DFT results

- IrFe₄ (I4/mmm, tetragonal): r2SCAN volume 12.5 Å³ per atom
- Ag₃LaSb₂ (P2/c, monoclinic): r2SCAN+rVV10 volume 23.5 Å³ per atom
- Al₈Fe₄Ho (I4/mmm, tetragonal): r2SCAN volume 14.5 Å³ per atom
- Sn₂Y₂Te (Amm2, orthorhombic): r2SCAN volume 28.1 Å³ per atom
- SrMoSiO6 (P1): r2SCAN volume 14.0 Å³ per atom
- TaIrRuSe₆ (Pmn2₁, orthorhombic): r2SCAN+rVV10 volume 21.4 Å³ per atom
- NiBaH₄ (Cmcm, orthorhombic): r2SCAN volume 11.5 Å³ per atom
- WNbZrN₅ (P4/mmm, tetragonal): r2SCAN volume 13.8 Å³ per atom
- Mn₂ScSi (C2, monoclinic): r2SCAN volume 15.4 Å³ per atom
- CuCd₄O₄H₃Cl₄ (P3m1, trigonal): r2SCAN+rVV10 volume 15.3 Å³ per atom
- CaSn3Te4 (Pm-3m): r2SCAN+rVV10 volume 32.0 Å³ per atom
- AlGa₂Rh₅V₂ (R3̄m, rhombohedral): r2SCAN volume 13.7 Å³ per atom
- SnSi₃ (C2, monoclinic): r2SCAN volume 24.1 Å³ per atom
- ZrPdCa₂O₆ (R3̄, rhombohedral): r2SCAN volume 12.2 Å³ per atom
- Cu₂SiO₅ (P1̄, triclinic): r2SCAN volume 13.1 Å³ per atom
- FeCs₃I₅F (Pc, monoclinic): r2SCAN+U volume 44.1 Å³ per atom